rev-vdW-DF2 predicts that the reaction Ru(PF3)2* → Ru(PF3)* + PF3* on Ru(0001) (remark: an earlier saddle may be higher) has a length of the breaking Ru-P bond in the transition state of 3.33 angstrom, an imaginary frequency of the transition state (magnitude, rigid slab) of 32 cm-1, a Q_ads^TS (Bader, net) of -0.13 e and a ZPVE correction to the forward barrier height of -0.01 eV.